SrCaY2Co2Ru2Si4 (P4mm)
functional: DFT-r2SCAN
enthalpy of formation: -0.7 eV/atom

AcSe2 (P21/c)
functional: r2SCAN+rVV10
enthalpy of formation: -2.1 eV/atom

lanthanum tantalum rhenium oxide (La12Ta3ReO28) (Pm)
functional: r2SCANh
enthalpy of formation: -3.5 eV/atom

BrCu2FGa2La4Si2 (R3m)
functional: r2SCAN+rVV10
enthalpy of formation: -1.3 eV/atom

potassium scandium indium selenide (KSc3In2Se6) (Cmcm)
functional: r2SCAN+rVV10
enthalpy of formation: -1.5 eV/atom

copper cobalt telluride (CuCoTe2) (P3m1)
functional: r2SCAN+rVV10
enthalpy of formation: 0.1 eV/atom

AlAs4CuSi2 (P-42m)
functional: r2SCAN+rVV10
enthalpy of formation: -0.2 eV/atom

CsPd2As2 (C2/m)
functional: DFT-PBEsol
enthalpy of formation: -0.5 eV/atom